DFT results

- Cd5HgSeTe5 (P3m1, no. 156), neutral vacancy on the cadmium sublattice (site 4 of 5), 36-site supercell, all Δμ = 0 relative to the elemental phases: DFT-PBEsol energy of formation 2.3 eV
- Ba5RhAu2 (Pbam, no. 55), neutral vacancy on the rhodium sublattice, 32-site supercell, all Δμ = 0 relative to the elemental phases: DFT-r2SCAN energy of formation 1.0 eV